formula & symmetry & case & functional & result \\
\hline
InZr$_{3}$(001) & I4/mmm, tetragonal & - & the study of adsorption in HSE06 (starting from r²SCAN's structures) & HSE06 ΔE$_{ads}$(H) -1.23 eV \\
NiCaSi$_{2}$(131) & Cmcm, orthorhombic & spin-unpolarized & DFT-PBEsol & E$_{vac}$ − E$_{F}$ 3.93 eV \\
WV$_{12}$Ta$_{6}$TiS$_{38}$(0001) & P-3, trigonal & - & DFT-r2SCAN & r²SCAN adsorption energy E$_{ads}$ of molecularly adsorbed CH$_{4}$ -0.47 eV \\
skutterudite FeAs$_{3}$ & - & - & DFT-r2SCAN & formation enthalpy -0.08 eV/atom \\
Rb$_{2}$GeBr$_{4}$ & Pnma, orthorhombic & - & DFT-r2SCAN & energy relative to the most stable decomposition products 16 meV atom⁻¹ \\
Li$_{9}$B$_{10}$C$_{10}$(0001) & R-3m, rhombohedral & - & r²SCAN+D4 & E$_{surf}$ 0.25 J/m2 \\
Ni$_{2}$GeSb & Pmma, orthorhombic & - & DFT-r2SCAN & bulk modulus B$_{0}$ 139 GPa \\
Pd$_{3}$Ni$_{2}$Te$_{5}$Se$_{5}$(001) & Pca2$_{1}$, orthorhombic & - & r²SCAN+rVV10 & E$_{surf}$ 0.45 J/m2 \\
Cs2TlBr5 & Pnma & - & r²SCAN+rVV10 & bulk modulus B$_{0}$ 13 GPa \\
AgZn2BSe4 & I-42m & - & DFT-r2SCAN & calculated band gap E$_{g}$ 1.65 eV \\
Zr$_{6}$Ba$_{2}$N$_{9}$(0001) & P-31m, trigonal & - & DFT-r2SCAN & E$_{surf}$ 0.46 J/m2 \\
As$_{9}$S$_{7}$ & P1, triclinic & - & r²SCAN+rVV10 & magnetic moment per atom 0.00 μB/atom \\